Calculated properties

IrHf$_2$Si$_2$, (100)-oriented slab, about 8 Å thick (on the ordered crystal's own axes)
functional: hybrid DFT (HSE06)
electronic density of states near the Fermi level (within about 0.2 eV): 0.544 states/eV per atom

(0001) Mo$_3$BaSe$_3$ surface (P6$_3$/m), 11.2 Å film
functional: DFT (PBEsol)
electronic density of states near the Fermi level (within about 0.2 eV): 0.628 states/eV per atom

(100) CuAg$_7$ surface (Cmmm), 19.4 Å film
functional: DFT (r2SCAN)
electronic density of states near the Fermi level (within about 0.2 eV): 0.263 states/eV per atom

(110) Al$_5$Rh$_4$Ru surface (P4/mmm), 4.2 Å film
functional: hybrid DFT (HSE06)
electronic density of states near the Fermi level (within about 0.2 eV): 0.409 states/eV per atom

(11$\bar{2}$0) Zn$_6$RhY$_2$ surface (P$\bar{3}$m1), 11.1 Å film
functional: DFT (PBEsol)
electronic density of states near the Fermi level (within about 0.2 eV): 0.610 states/eV per atom

(100) Nb$_5$HfC$_4$ surface (C2/m), 13.2 Å film
functional: HSEsol
electronic density of states near the Fermi level (within about 0.2 eV): 0.400 states/eV per atom

(110) GaPtGe surface (F$\bar{4}$3m), 4.2 Å film
functional: r2SCAN+SOC
electronic density of states near the Fermi level (within about 0.2 eV): 0.357 states/eV per atom

(100) Mo$_5$NbTa$_2$ surface (I4/mmm), 11.2 Å film
functional: DFT (PBEsol)
electronic density of states near the Fermi level (within about 0.2 eV): 0.744 states/eV per atom